TM predicts that CrCo3 (Pmmm) (remark: doubtful) has an energy of formation of 0.11 eV per atom.
MACE-MPA-0 (machine-learned potential) gives V3Cr4Si (Pmmm) an energy of formation of -0.16 eV per atom.
RPA@r2SCAN predicts that AlPSiS (P3m1) has an energy of formation of -0.69 eV per atom.
TPSS predicts that Cs5AgO2Te (P4/mmm) has an energy of formation of -0.98 eV per atom.
LDA predicts that YCoC (P4_2/mmc) (remark: doubtful: it includes the strain energy of another functional's geometry) has an energy of formation of -0.34 eV per atom.
rVV10 gives Li7TaO6 (R3) (remark: doubtful: it includes the strain energy of another functional's geometry) an energy of formation of -2.40 eV per atom.
rMS-RPBEl gives Ir4In3Pb3 (P2/m) an energy of formation of 0.15 eV per atom.
r2SCAN gives FeSn4 (P4/mcc) (remark: doubtful) an energy of formation of 0.22 eV per atom.